DFT results

Q: What does rev-vdW-DF2//r2SCAN+rVV10 give for the reaction HfCl4 → HfCl3* + Cl* (opening one of the surface's Si-Si bonds) on Si(100)-(2×1), with one Cl on each dimer atom (1.18 nm² cell) (remark: r2SCAN+rVV10 missed its lab check on barriers; a higher saddle may lie on the way; a lower path may exist; the saddle covers only part of the step)?
A: The E<sub>a</sub> from the adsorbed state is 2.25 eV and the apparent activation energy relative to the separated reactants is 1.96 eV.

Q: What does HSE06-D3(BJ)//r2SCAN+rVV10 give for the reaction O-SiH2(NEt2)* → O-SiH3* + EtN=CHMe (β-hydride elimination; following O-H* + SiH2(NEt2)2 → O-SiH2(NEt2)* + HNEt2; the grafted Si is bonded to one O of the surface) on amorphous SiO<sub>2</sub> with 4.1 OH/nm² (surface supercell of 1.45 nm²) (remark: not checked against measurements; one patch of a glass that a learned potential made)?
A: The activation barrier is 2.76 eV and the reverse activation barrier measured from the adsorbed final state is 1.40 eV.